Calculated properties

Calculations on an O vacancy with added S near the interface of amorphous HfO2 on amorphous InGaZn4O7 (0.2 Å into the amorphous HfO2 from interface 1) with TASK (remark: one site in one model; a metastable level in HSE06; the defect moves or rebonds away from this site; includes a wider rearrangement of the stack; its depth differs with its charge; the same calculation in HSE06 missed its lab check) yield a (+4/+3) charge transition level above the a-InGaZn₄O₇ VBM of 2.11 eV.